Calculated properties

Crystal  Space group  System  Method  Remark  Result
tetragonal Ta₄Al₅  I4/mmm  neutral Ta vacancy defect (Vac(Ta)), 27-atom simulation cell  DFT (r2SCAN)  -  electronic density of states near the Fermi level (within about 0.4 eV) 0.446 states/eV per atom
trigonal Nb₆Mn₃O₁₁  P3̄m1  -  GW (G0W0@r2SCAN)  not the ground state  computed largest Eg near the Fermi energy 0.980 eV; computed HOMO-LUMO energy gap ΔEHL 0.980 eV
rhombohedral YCd₂BiO₆  R3  neutral Bi vacancy defect (Vac(Bi)), 40-atom simulation cell  PBEsol+SOC  -  total spin moment per cell 4.998 μB; maximum spin magnetic moment on a single atom 0.610 μB; maximum absolute m_orb over all atomic sites 0.017 μB
stannite Cu₂HgGeS₄(100) surface  I4̄2m  5.5 Å thin film  r2SCAN+SOC  doubtful: it includes the strain energy of another functional's geometry  surface energy σ 0.63 J/m²
Au5Zn2Al2  C2/m  -  vdW-DF2  doubtful: it includes the strain energy of another functional's geometry  heat of formation -0.12 eV per atom
orthorhombic IrB(010) surface  Pnma  7.6 Å thin film  DFT-PBEsol  -  workfunction 5.09 eV
cubic Ta₂WMn(110) surface  Fm3̄m  11.1 Å thin film  DFT (r2SCAN)  -  net magnetic moment μ 0.36 μ_B/atom
Sr3Mg3CdLa  I4mm  -  vdW-DF-cx  -  electronic density of states near the Fermi level (within about 0.4 eV) 0.882 states/eV per atom
cubic Nb₃Au  Pm3̄n  La at the Nb position (La(Nb)), 8.33% La-doped  r2SCAN+SOC  -  electronic density of states near the Fermi level (within about 0.4 eV) 0.962 states/eV per atom
monoclinic SrAg₃Ga₂(100) surface  C2/m  14.8 Å thin film  DFT-PBEsol  -  electronic density of states near the Fermi level (within about 0.2 eV) 0.418 states/eV per atom
SrBi2O4  C2/m  As substituting for O (site 3 of 4), 1 in 16  HSE06+D3(BJ)  doubtful  computed largest Eg near the Fermi energy 0.993 eV
hexagonal MgNi₃(0001) surface  P6₃/mmc  6.2 Å thin film  DFT-PBEsol  -  surface energy σ 1.81 J/m²
orthorhombic Na₃PS₄  Pmn2₁  -  N12  -  strong-absorption edge at α = 10 × 10⁴ cm⁻¹ 4.155 eV; reflectance R at λ = 589 nm 11.72 %; RI at 589 nm 2.041; extinction coefficient at 589 nm 0.000; RI at 193 nm 1.885; extinction coefficient at 193 nm 0.866
orthorhombic MnB₄O₇  Cmcm  Si at the B position (Si(B)) (site 1 of 2), 1 out of 16  DFT-PBEsol  -  total spin moment per cell 19 μB; maximum spin magnetic moment on a single atom 4.296 μB
RuSn2  I4/mcm  -  BLYP  -  heat of formation 0.12 eV per atom
triclinic Sb₄As₂S₃Se₆  P1̄  -  rev-vdW-DF2  -  atomic volume 25.1 Å³ per atom